tetragonal Ca$_2$Sc$_2$O$_5$ in P4/mmm / rigid-ion Morse (force field) / min. optical phonon freq. at Γ (imag. as negative) -105.1 cm^-1
MgCdHg2Te4 in P3m1 / PET-OMat-S (machine-learned potential) / min. optical phonon freq. at Γ (imag. as negative) 18.96 cm^-1
PoAsBr in P3m1 / vdW-DF-cx / min. optical phonon freq. at Γ (imag. as negative) 78.25 cm^-1
tetragonal Nb$_7$Mn in I4/mmm / HSEsol / min. optical phonon freq. at Γ (imag. as negative) 117.5 cm^-1
orthorhombic Ba$_6$Zn$_2$CdIn$_3$ in Immm / PET-OMat-S (machine-learned potential) / min. optical phonon freq. at Γ (imag. as negative) 23.33 cm^-1
monoclinic Si in C2/m, +3.6% biaxial strain in the (010) plane / LDA / min. optical phonon freq. at Γ (imag. as negative) 96.10 cm^-1
tetragonal ordered Sn$_{0.75}$Si$_{0.25}$O$_2$ in I$\bar{4}$2m / MACE-MPA-0 (machine-learned potential) / min. optical phonon freq. at Γ (imag. as negative) -66.99 cm^-1
tetragonal CBrN in I4mm, at 4 GPa / optB88-vdW / min. optical phonon freq. at Γ (imag. as negative) 186.4 cm^-1
monoclinic ordered HfS$_{1.5}$Se$_{0.5}$ in Cm / rVV10 / min. optical phonon freq. at Γ (imag. as negative) 52.95 cm^-1
orthorhombic InBPAs in Pmn2$_1$ / MACE-MPA-0 (machine-learned potential) / min. optical phonon freq. at Γ (imag. as negative) 61.65 cm^-1
tetragonal PtS, +0.75% biaxial strain in the (001) plane / PET-OMAD-S (machine-learned potential) / min. optical phonon freq. at Γ (imag. as negative) 104.6 cm^-1
monoclinic InLu$_5$N$_6$ in C2/m / PBEsol / min. optical phonon freq. at Γ (imag. as negative) 94.58 cm^-1
tetragonal SrCuMnGe$_2$ in I$\bar{4}$m2 / HSE06 / min. optical phonon freq. at Γ (imag. as negative) 80.39 cm^-1
orthorhombic CuIrNi$_2$Al$_4$ in Pmm2 / MACE-MPA-0 (machine-learned potential) / min. optical phonon freq. at Γ (imag. as negative) 55.34 cm^-1
tetragonal Fe$_7$Pt in I4/mmm / PBEsol / min. optical phonon freq. at Γ (imag. as negative) 143.4 cm^-1
orthorhombic NiPtCu$_3$ in Imm2 / EAM (force field) / min. optical phonon freq. at Γ (imag. as negative) 68.82 cm^-1
monoclinic WTeO$_6$ in P2/m / PET-OMat-S (machine-learned potential) / min. optical phonon freq. at Γ (imag. as negative) -132.4 cm^-1
monoclinic Fe$_3$RuNi$_8$ in C2/m / MACE-MPA-0 (machine-learned potential) / min. optical phonon freq. at Γ (imag. as negative) 115.7 cm^-1
tetragonal CoPd$_4$Ni$_2$Ag in P4mm / MACE-MPA-0 (machine-learned potential) / min. optical phonon freq. at Γ (imag. as negative) 57.15 cm^-1
NiAgAs in F-43m / PET-OMat-S (machine-learned potential) / min. optical phonon freq. at Γ (imag. as negative) 135.8 cm^-1
tetragonal CdZrN$_2$ in I4$_1$/amd / PBEsol / min. optical phonon freq. at Γ (imag. as negative) -57.99 cm^-1 / orientationally averaged electronic relative permittivity ε$_r$,∞ 10.75 / directionally averaged long-wavelength refractive index 3.279
orthorhombic CO$_2$ in Pbcn, at 2 GPa / rVV10 / min. optical phonon freq. at Γ (imag. as negative) -33.76 cm^-1
monoclinic K$_2$CdCl$_4$ in C2/m / r2SCAN / min. optical phonon freq. at Γ (imag. as negative) 64.25 cm^-1
orthorhombic TiSiO$_4$ in Cmmm / rigid-ion Morse (force field) / min. optical phonon freq. at Γ (imag. as negative) 38.52 cm^-1
tetragonal LaCu$_2$Ga$_2$ in P4/nmm / MACE-MPA-0 (machine-learned potential) / min. optical phonon freq. at Γ (imag. as negative) 50.19 cm^-1
tetragonal TaCoPt2Al4 in P4/mmm / MACE-MPA-0 (machine-learned potential) / min. optical phonon freq. at Γ (imag. as negative) -26.08 cm^-1
hexagonal TiMoInC in P6$_3$mc / SevenNet-0 (machine-learned potential) / min. optical phonon freq. at Γ (imag. as negative) 53.47 cm^-1
hcp Mg in P63/mmc, +1% biaxial strain in the (0001) plane / PBEsol (remark: doubtful: the k-mesh, or the interpolation on it, may be too coarse) / min. optical phonon freq. at Γ (imag. as negative) 129.5 cm^-1
rutile MgF$_2$ in P4$_2$/mnm / PBEsol / min. optical phonon freq. at Γ (imag. as negative) 83.36 cm^-1
tetragonal ordered Sn$_{0.5}$Ge$_{0.5}$S in P4/mmm / SevenNet-l3i5 (machine-learned potential) / min. optical phonon freq. at Γ (imag. as negative) -160.0 cm^-1
CrMoPAs3 in Cm / PET-OMat-S (machine-learned potential) / min. optical phonon freq. at Γ (imag. as negative) 134.4 cm^-1
Al2O3 in Pbca / PBEsol / min. optical phonon freq. at Γ (imag. as negative) 134.5 cm^-1 / orientationally averaged electronic relative permittivity ε$_r$,∞ 3.365 / directionally averaged long-wavelength refractive index 1.835; vs experiment: Al2O3 (phase not stated): electronic permittivity 3.1, refractive index 1.75 (visible)